DFT results

(1-ethyl-1,4-cyclohexadiene)(ethylbenzene)ruthenium adsorbed on clean amorphous HfO2 (1.19 nm² periodic slab, gas held at 10 Pa) was studied in transition-state theory on HSE06-D3(BJ)//r²SCAN+rVV10 (remark: not checked against measurements; one patch of a glass that a learned potential made), where its log₁₀ of the equilibrium fractional surface coverage of the undissociated molecule at 250 °C, reactions excluded equals 0.0.